Simulation summary

Crystal	Functional	Smallest bond length between Zr of the adsorbate and Al of the surface [Å]	Smallest bond length between C of the adsorbate and Al of the surface [Å]	Longest Zr-C bond length in the adsorbate [Å]	C–C bond length in the adsorbate [Å]
Zr(CH2)(CH3)Cp2 adsorbed on Al-terminated D023-ZrAl3(110)	rev-vdW-DF2	3.48	2.06	2.56	1.42